Simulation summary

Formula	Symmetry	System	Method	Remark	Result
scheelite-type CaZnF4	-	(2 1 3) surface	DFT (r2SCAN)	-	surface energy γ 0.65 J/m^2
CsTbMgTe3	Cmcm	-	hybrid DFT (HSE06)	4f levels left out	calculated band gap Eg 2.34 eV